First-principles data

compound & space group & case & functional & ionization energy [eV] \\
\hline
Zn2SeTe & P3m1 & (11-20) surface, 8.3 Å film & LDA & 5.57 \\